First-principles data

Sc₅SbSe₅(100) surface [C2/m], 5.8-Å-thick slab | TM | valence band maximum below the vacuum level: 3.72 eV
VBiSrO₅ [P-1] | HSE06 | lattice parameter a: 5.874 angstrom | lattice parameter b: 7.117 angstrom | c: 7.199 angstrom | density: 5.480 g/cm3 | mean distance to the closest neighbouring atom: 1.897 angstrom | mean interatomic distance between bismuth and its 5 nearest neighbouring atoms: 2.279 angstrom
MoW₆Nb [P4/mmm], neutral vacancy on the W sublattice (site 3 of 3), 32-atom supercell | r2SCAN+SOC | average DOS within approximately ±0.4 eV of the Fermi level: 0.462 states/eV per atom
Zn₃Mg₂Se₂Te₃ [Cm], In on the Zn site (site 1 of 3), on 1 of 9 sublattice sites | PBEsol+D3 (remark: doubtful: the moment doesn't fit the electron count, so bands are partly filled on this k-mesh) | calculated widest DOS gap near the Fermi level EF: 0.709 eV | calculated E_LUMO − E_HOMO: 0.000 eV
Zn₈S₃Se₂Te₃ [Pm], Sb on the Se site (site 2 of 2), on 1 of 4 sublattice sites | mBEEF (remark: doubtful: it includes the strain energy of another functional's geometry) | substitution energy E_sub: 2.05 eV
AlCaSiH [P3m1] | HSE06 | calculated band gap Eg: 0.88 eV
potassium tetrafluorozincate (K₂ZnF₄) [I4/mmm], (001) surface, 13.0-Å-thick slab | HISS (remark: doubtful: it includes the strain energy of another functional's geometry) | specific surface energy: 0.21 J/m²
Rh₂LaP₂ [Cmme], Hf on the La site, on 1 of 6 sublattice sites | optB88-vdW | average DOS within approximately ±0.4 eV of the Fermi level: 0.506 states/eV per atom